LaZn$_5$Ga$_2$ in Immm by r2SCAN+D3(BJ)-ATM => volume 17.6 Å^3/atom
chalcopyrite zinc silicon arsenide, cobalt substituting for silicon (Co$_{Si}$), 1/10 substitution by HSE06 => theoretical energy gap between occupied and unoccupied states 0.000 eV, net spin magnetization integrated over the cell 1 Bohr magnetons, highest spin moment of any atom 1.993 Bohr magnetons
LuPd$_2$Si in Pnma, (100) slab, thickness t = 10.7 Å by HSE06 => electron work function 4.49 eV
MgAg$_2$Cu in I-4m2, (100) slab, thickness t = 3.9 Å by LDA (remark: doubtful: it includes the strain energy of another functional's geometry) => surface energy per unit area 1.26 J/m²
CdHg2SSeTe in Imm2 by PBEsol (remark: doubtful: it relaxed to a cell whose proportions differ from the given one's by over 8%) => mixing enthalpy with respect to Imm2 Cd$_3$SSeTe and Imm2 Hg$_3$SSeTe -15.5 meV atom⁻¹
Fe$_4$Pt in I4/m, cobalt substituting for platinum (Co$_{Pt}$), 1/5 substitution by r2SCAN+rVV10 (remark: doubtful: it includes the strain energy of another functional's geometry) => substitution energy 0.26 eV
La$_5$PbSiO$_{12}$ in C2 by HSE06 => volume 15.3 Å^3/atom
WSi$_7$C$_8$ in Pm, boron substituting for carbon (B$_{C}$) (site 2 of 8), 1/16 substitution by HSE06 => DOS near E$_F$ (about ±0.4 eV) 0.128 states/eV per atom
Y6Li2Cu10Sn3Ge9 in P1, close pair by vdW-DF2 (remark: doubtful: it includes the strain energy of another functional's geometry) => energy of the pair relative to the two isolated defects -0.030 eV
Ga3Al5N7As in Cm, neutral N vacancy (site 1 of 7), 32-atom cell by PBEsol => DOS near E$_F$ (about ±0.4 eV) 0.108 states/eV per atom
MgLaGa2Al in I-4m2 by HSE06 (remark: doubtful: it includes the strain energy of another functional's geometry) => formation enthalpy -0.55 eV atom⁻¹
Y$_6$RuSb$_2$ in P-62m, (10-10) slab, thickness t = 14.1 Å by WC => DOS near E$_F$ (about ±0.2 eV) 0.985 states/eV per atom
double perovskite MgLa$_2$GeO$_6$, potassium substituting for lanthanum (K$_{La}$), 1/6 substitution by PBEsol => theoretical maximum gap around the Fermi energy 4.233 eV, theoretical energy gap between occupied and unoccupied states 0.000 eV
Pt5Au in P4/mmm, (110) surface, 3.9 Å film by HSE06 (remark: doubtful: it includes the strain energy of another functional's geometry) => surface energy per unit area 1.89 J/m²
Y$_3$Fe$_2$Co$_6$Ni in C2/m, neutral missing iron atom (v$_{Fe}$), 36 atoms per supercell by r2SCAN => DOS near E$_F$ (about ±0.4 eV) 0.800 states/eV per atom, degree of spin polarisation around E$_F$ -49.85 %, net spin magnetization integrated over the cell 36.6 Bohr magnetons, highest spin moment of any atom 2.895 Bohr magnetons
Hg$_2$AlIn$_7$Sb$_8$Te$_2$ in Pm by PET-OMAD-S (machine-learned potential) => bulk modulus B$_0$ 41 GPa
KNa$_2$ in P6$_3$/mmc, (10-10) slab, thickness t = 6.3 Å by HSE06 => theoretical bandgap 0.00 eV
Ca$_2$PtPdSn$_4$ in Amm2, neutral missing platinum atom (v$_{Pt}$), 32 atoms per supercell by revTPSS => DOS near E$_F$ (about ±0.4 eV) 0.378 states/eV per atom
Sn$_2$TeS$_6$ in P-31m, 2D sheet, number of layers: 2 by rVV10 => cleavage energy 0.36 J/m²
Mo3S3SeTe2 in Cm by rVV10 (remark: without LO-TO splitting) => top zone-centre optical mode 391 cm-1
Ti$_4$GaC$_2$ in Cmcm, neutral missing gallium atom (v$_{Ga}$), 42 atoms per supercell by r2SCAN => average outward displacement of the defect's nearest neighbors -0.064 Å, maximum host-atom displacement Δr$_{max}$ 0.111 Å
CaNbBi$_2$O$_8$ in Cmmm, (010) slab, thickness t = 3.6 Å by r2SCAN => electron work function 5.55 eV
LaYBi in I4/mmm by r2SCAN => volume 31.1 Å^3/atom
WTi$_2$SiC$_4$ in P3m1, (11-20) slab, thickness t = 4.8 Å by LDA (remark: doubtful: it includes the strain energy of another functional's geometry) => surface energy per unit area 2.29 J/m²
CaP in P-62m by HSE06 => lattice parameter a 7.643 Å, c-axis lattice parameter 5.712 Å
RbAlS$_2$ in C2/c by PBEsol+D3 => volume 26.9 Å^3/atom
SrAgCu in P-6m2, (11-20) slab, thickness t = 8.9 Å by HSE06 => electron work function 3.11 eV
MgCdTe$_2$ in C2/m, neutral cadmium antisite on the tellurium site (Cd$_{Te}$) (next to 4 Cd and 2 Mg), 48 atoms per supercell by r2SCAN+SOC => DOS near E$_F$ (about ±0.4 eV) 0.104 states/eV per atom
SrSn$_2$Ge$_2$ in P-3m1, (11-20) slab, thickness t = 9.6 Å by MS0 => DOS near E$_F$ (about ±0.2 eV) 0.525 states/eV per atom
FeGaAl in I4mm, neutral missing iron atom (v$_{Fe}$), 27 atoms per supercell by r2SCAN => average outward displacement of the defect's nearest neighbors -0.040 Å, maximum host-atom displacement Δr$_{max}$ 0.104 Å
CaFeGe$_2$O$_6$ in C2/c, (001) slab, thickness t = 5.2 Å by r2SCAN => highest spin moment of any atom 3.493 Bohr magnetons
TaCo$_2$Te$_3$ in P2$_1$/m, 2D sheet, number of layers: 2 by rev-vdW-DF2 => DOS near E$_F$ (about ±0.2 eV) 0.757 states/eV per atom, degree of spin polarisation around E$_F$ -14.08 %, highest spin moment of any atom 1.161 Bohr magnetons